HSE06 gives LuScO2(11-20) surface in R-3m, no. 166 (5.2 Å thick film) an ionization potential of 2.56 eV.